First-principles data

ordered CdS0.2Se0.6Te0.2 [R3m], +1.2% [11-20] uniaxial strain
functional: Stillinger-Weber (force field)
minimum optical phonon frequency ω_min at the Γ point (imaginary modes negative): 37.93 cm^-1

SrS3 [P-421m]
functional: DFT-r2SCAN
E_f: -1.21 eV/atom